DFT results

formula & symmetry & system & theory & nearest-neighbor distance averaged over all atoms [Å] & slab thickness between the outermost nuclei [Å] & shortest interatomic distance d$_{min}$ [Å] \\
\hline
dhcp Al (0001) & P6$_3$/mmc & d$_{slab}$ = 16.2 Å & r2SCAN meta-GGA & 2.822 & 14.00 & 2.822 \\
AlSb & F-43m & (110) surface, 19.8 Å film & DFT (PBE) & 2.689 & 18.16 & 2.665 \\
nickeline (NiAs) & P63/mmc & (11-20) surface, 7.2 Å film & DFT (PBEsol) & 2.332 & 5.524 & 2.290 \\
Ta-V-Ru compound TaVRu$_2$ & P4/mmm & (110) face, d$_{slab}$ = 6.2 Å & DFT (PBEsol) & 2.564 & 4.183 & 2.495 \\
Pt2GaSb & Pmn21 & (100) surface, 5.7 Å film & DFT (PBEsol) & 2.528 & 4.194 & 2.468 \\
Sc$_2$SnO$_5$ (scandium tin oxide) & Cmcm & (001) face, d$_{slab}$ = 15.7 Å & DFT (PBEsol) & 2.001 & 13.72 & 1.847 \\
Ru$_2$Si (ruthenium silicide) & Pnma & (001) face, d$_{slab}$ = 11.1 Å & DFT (PBEsol) & 2.416 & 9.602 & 2.329 \\
AlIn$_3$P$_2$As$_2$ (010) & Cm & d$_{slab}$ = 10.4 Å & DFT (PBEsol) & 2.473 & 9.070 & 2.332 \\